DFT results

rev-vdW-DF2 run on splitting of RhH(PF₃)₃* into co-products RhH(PF₃)₂* and PF₃* on the (111) face of rhodium (remark: this method puts whole depositions too far uphill; a bond is so stretched that an adsorbate may be little more than its pieces; a ligand is bound by another atom than usual) finished: ΔrE for separately adsorbed species = -0.58 eV
r2SCAN meta-GGA run on cubic RhAl (Pm3̄m), freestanding (111) thin film (t = 1.8 nm), 21 atomic layers, both faces Al-terminated, 300 K, current along [10-1], by projection on atomic spheres finished: G_layer/G_total (ballistic, layer 7 from the top, Al) = 0.9 %, G_layer/G_total (ballistic, layer 8 from the top, Rh) = 7.7 %, G_layer/G_total (ballistic, layer 9 from the top, Al) = 0.7 %, G_layer/G_total (ballistic, layer 10 from the top, Rh) = 6.9 %, G_layer/G_total (ballistic, layer 11 from the top, Al) = 0.6 %
harmonic transition-state theory on RPBE//rev-vdW-DF2 run on CNH₂* → NH₂* + C* step on the Al-terminated (001) facet of θ-CuAl₂ finished: log10(k1/s⁻¹), forward step, T = 200 °C = 5.4, log10(k1/s⁻¹), forward step, T = 300 °C = 6.9, log10(k1/s⁻¹), forward step, T = 400 °C = 7.9, log10 of the site-normalized backward rate constant in s⁻¹ at unit coverages, 300 °C = -2.8
ωB97M-V//r2SCAN+rVV10 run on chlorine-terminated Si(001)-2×1 surface, in-plane strain +3.0% (positive = tensile), reaction GeH4(g) + Cl* → H* + GeH3Cl(g) (exchange with a surface group; the two bonds swap partners) at a surface Si atom, 2.51 nm² cell (remark: not checked against measurements) finished: activation energy with respect to the adsorbed reactant = 1.51 eV, relative energy of the transition state (zero = separated reactants) = 1.37 eV, reverse reaction barrier relative to the adsorbed product state = 1.44 eV, Ea,overall incl. desorption (largest energy increase from any state to a later one) = 1.51 eV
r2SCAN+rVV10 run on α-cristobalite SiO2(101) with 4.9 single silanols per nm², C atom (in CH3; bonded to 3 H, and to O of the surface) of reacted CH2 (turned into CH3 (with H from the slab, on O)), coverage 0.61 per nm² (remark: other products may be lower) finished: carbon–hydrogen bond length = 1.09 Å, adsorbate–surface C–O bond length = 1.43 Å, vertical distance above the highest heavy atom of the adsorbate-free surface = 0.9 Å
r2SCAN-D4//ωB97X-D3(BJ) run on gaseous ZrCl2(OEt)⁻, singlet, anion of: dichloro(ethoxo)zirconium finished: singlet-to-triplet electronic energy change = 0.05 eV
r2SCAN meta-GGA run on In-Ga-Zn oxide (amorphous, 2:1:1 metal atomic ratio), Ga atom (bonded to 4 O at 1.82 to 1.88 Å), defect-free, quenched sample 4 (remark: such values missed their lab check; a learned potential made the glass) finished: gallium-71 quadrupolar coupling C_Q = 5.9 MHz, EFG asymmetry parameter η = 0.89
HSE06 (relaxed in HSE06) run on a-InGaZnO₄ (cooled at 270 K/ps) with interstitial O, at a site where it rests at charge 0 as a peroxide ion, with O bonded to Ga at 1.84 Å, Zn at 2.01 Å, and O bonded to In at 2.13 Å, Fermi level at the conduction band minimum, against ½O2 (remark: a learned potential made the glass; not checked against measurements, and a related check on crystals missed; one site in one model) finished: E^f (q = 0) = 1.08 eV, E^f (q = -2) = -0.96 eV
harmonic transition-state theory on optB88-vdW//rev-vdW-DF2 run on CH₂(ads) → CH(ads) + H(ads) on Si-terminated TaSi₂(101̄2) (remark: the same calculation in rev-vdW-DF2 missed its lab check on barriers) finished: log10 of the site-normalized backward rate constant in s⁻¹ at unit coverages, 300 °C = 6.9
DFT (PBEsol) run on 180° wall with an (010) wall plane in the polar o-phase (Pca2_1) of ZrO₂, with the tetragonal pattern kept and the polar layers shifted by half a cell, at -1% biaxial strain across the polar axis (remark: not checked against measurements) finished: areal energy density of the domain wall = 279.1 mJ/m², Em of the whole wall for one step, with O retained in its cation tetrahedron = 40.4 mJ/m², change in polarization across the wall, with oxygen staying in its cation tetrahedron = 115.4 μC cm⁻²
PBE0-D3(BJ)//ωB97X-D3(BJ) run on the gas-phase dissociation CMe4 → tBu + CH3, parent molecule: neopentane (remark: not checked against measurements) finished: ΔE_diss(0 K) = 3.47 eV
DLPNO-CCSD(T)/CBS//B3LYP-D4 plus ωB97M-V/SMD solvation run on the aqueous cleavage of the Si-B bond of Si(OH)3-BH3⁻ (a cluster model of boron-doped silicon) by HF, 3 further explicit waters, etchant at 1 mol/L, direct path with no adduct (remark: this method missed its lab check) finished: free energy of activation ΔG_act (25 °C, max. rise from reactants or any prior minimum) = 79.6 kJ mol⁻¹, log10 of the pseudo-first-order Eyring rate constant per bond in s⁻¹ at 25 °C and 1 mol/L etchant = -1.2
ωB97M-V/SMD//B3LYP-D4 run on the first transition state in the aqueous cleavage of the Si-N bond of Si(OH)3-NHSiH3 (a cluster model of silicon nitride) by water (helped by NH4⁺), 3 further explicit waters, etchant at 1 mol/L, associative path; at this point: Si-O forms and H transfer finished: Si-N WBO (bond to leaving group) = 0.45, IAO charge on the central Si atom = 1.84 e, charge of the departing N atom in the intrinsic atomic orbital basis = -0.94 e, Wiberg bond index of the forming Si–O bond = 0.31
r2SCAN meta-GGA run on Sb replacing Si at the (131) twin boundary in C54-phase TiSi₂, substituting for Si 2.7 Å from the boundary plane, one solute atom per 0.73 nm², with a the shortest axis and c the longest (remark: not checked against measurements) finished: bulk-to-segregation-site energy difference for the solute, substitutional in bulk TiSi₂ as reference (negative = exothermic segregation) = 0.19 eV
LAK on r2SCAN geometries run on N-substituted 4H-SiC (P63mc, 2.78% of C atoms replaced, dopant density 1.3×10²¹ cm⁻³), periodic array of neutral dopants, site beside 4 Si (hexagonal), at the undoped r2SCAN lattice, site symmetry 3m, no spin-orbit coupling (remark: not checked against measurements; another form is close in energy, and other methods may prefer it) finished: penetration of the Fermi level into the conduction band = 0.313 eV
HSE06 on r2SCAN geometries run on InGaZnO4 (R3m) with Ta on 25% of the In sites (3.1×10²¹ cm⁻³), crystal with Ga and Zn in separate layers, periodic array of neutral dopants, at the undoped r2SCAN lattice, no spin-orbit coupling (remark: not checked against measurements) finished: mean energy of the lowest majority-spin Ta d level in the conduction band (above the valence band edge) = 3.50 eV, bottom of the lowest majority-spin Ta d level in the conduction band (above the valence band edge) = 3.44 eV, top of the lowest majority-spin Ta d level in the conduction band (above the valence band edge) = 3.64 eV, fractional occupation of the lowest-energy majority-spin Ta d level in the CB = 100 %, share on Ta of the lowest majority-spin Ta d level in the conduction band = 73 %